DFT results

1. α-Al2O3 [R-3c], Ce on Al's site, charge +1: r²SCAN displacement of Ce from the lattice site 0.41 Å